Formula	Symmetry	Case	Method	Remark	Result
zirconium diboride	No. 191	Ti in solid solution, Δμ_i ≤ 0 and vacancy E_f ≥ 0 as the only bounds on the rich limits, no limits from other compounds	RPBE on r2SCAN geometries	the same calculation in r2SCAN missed its lab check; may not be converged with the cell's size; this route is in doubt	equilibrium activation energy of diffusion by Zr vacancies, from its most stable site (Zr-rich) 10.62 eV; equilibrium activation energy of diffusion by Zr vacancies, from its most stable site (B-rich) 7.63 eV
zirconium nitride	No. 225	Fe in solid solution, Δμ_i ≤ 0 and vacancy E_f ≥ 0 as the only bounds on the rich limits, no limits from other compounds	optB86b-vdW on r2SCAN geometries	the same calculation in r2SCAN missed its lab check	equilibrium activation energy of diffusion by Zr vacancies, from its most stable site (Zr-rich) 6.71 eV; equilibrium activation energy of diffusion by N vacancies, from its most stable site (Zr-rich) 2.74 eV; equilibrium activation energy of diffusion by Zr vacancies, from its most stable site (N-rich) 2.87 eV; equilibrium activation energy of diffusion by N vacancies, from its most stable site (N-rich) 10.18 eV